First-principles data

(11-20) Zr2N2Te surface in P6_3/mmc, thickness t = 7.3 Å by HISS → ionisation energy 5.98 eV
YScAuAg in P4mm, (110) surface, 7.3 Å film by HSE06 → electronic DOS in a window of about ±0.2 eV centered on the Fermi energy 0.715 states/eV per atom